Simulation summary

Formula & Space group & Theory & Cell volume per atom [Å³/atom] \\
\hline
CoPtB$_2$ & C2/m & HSE06 & 9 \\